Computed values

formula	space group	method	result
IrTlCs2Cl6	#225	r²SCAN+rVV10	5p orbital population per Cs atom (occupied states) 6.0; barycentre of the filled part of the Cs 5p band referenced to the valence band edge E_v -7.45 eV; 6s orbital population per Tl atom (occupied states) 1.9; barycentre of the filled part of the Tl 6s band referenced to the valence band edge E_v -3.85 eV; 6p orbital population per Tl atom (occupied states) 0.9; 5d orbital population per Ir atom (occupied states) 7.4
Ba2La4Bi3N2	I4/mmm	r²SCAN+rVV10	5p orbital population per Ba atom (occupied states) 5.9; centroid of the occupied Ba 5p PDOS (E_F = 0) -14.04 eV; 5d orbital population per La atom (occupied states) 1.8; centroid of the occupied La 5d PDOS (E_F = 0) -2.44 eV; 4f orbital population per La atom (occupied states) 0.2; centroid of the occupied La 4f PDOS (E_F = 0) -1.93 eV
Ga16Fe3Sc4	#123	r2SCAN meta-GGA	4p orbital population per Ga atom (occupied states) 2.2; centroid of the occupied Ga 4p PDOS (E_F = 0) -3.81 eV
layered antiperovskite Na4OI2	-	r2SCAN meta-GGA	2p orbital population per O atom (occupied states) 5.4; barycentre of the filled part of the O 2p band referenced to the valence band edge E_v -0.20 eV; 5p orbital population per I atom (occupied states) 5.7; barycentre of the filled part of the I 5p band referenced to the valence band edge E_v -2.49 eV